First-principles data

At the DD-r2SCANH with spin-orbit coupling level, trigonal lithium hexafluorohafnate (space group P-31m) shows a theoretical band gap of 13.43 eV.
At the HSE level, monoclinic Nb2BiYO8 (space group P2) shows a theoretical band gap of 3.71 eV.
At the HSE level, hexagonal TiK2H6 (space group P-62m) shows a theoretical band gap of 4.09 eV.
At the r²SCAN level, tetragonal ThGeSb (space group P4/nmm) shows a theoretical band gap of 0.00 eV.
At the r²SCAN level, monoclinic silver plumbite (space group C2/c) shows a theoretical band gap of 1.58 eV.
According to r²SCAN, rhombohedral GaRh3Ce2 (space group R-3m) has a theoretical band gap of 0.00 eV.
At the DD-r2SCANH with spin-orbit coupling level, rhombohedral Ta2LiNaN4 (space group R-3m) shows a theoretical band gap of 2.26 eV.
At the HSE level, Fr3BiBr6 (space group P42/m) shows a theoretical band gap of 4.22 eV.
According to r²SCAN, Tl2MoSe4 (space group I-42m) has a theoretical band gap of 1.52 eV.
According to GW (G₀W₀@r2SCAN), KSb(PO4)2 (space group R-3) (start: r²SCAN) has a theoretical band gap of 6.78 eV.
According to LDA, tetragonal CaK2SiO4 (space group I-4) has a theoretical band gap of 3.84 eV.
At the HSE level, cubic potassium hexachlorotellurate (space group Fm-3m) shows a theoretical band gap of 3.11 eV.
According to G0W0 with spin-orbit coupling, monoclinic TlNaO (space group Cm) has a theoretical band gap of 2.42 eV.
According to r²SCAN, orthorhombic GaPH2Br2 (space group Imm2) has a theoretical band gap of 3.03 eV.
At the HSE06+D3 level, monoclinic InMg2NaCl6 (space group P2_1/m) shows a theoretical band gap of 4.35 eV.
According to HSE06+D3, trigonal yttrium oxyselenide (space group P-3m1) has a theoretical band gap of 3.19 eV.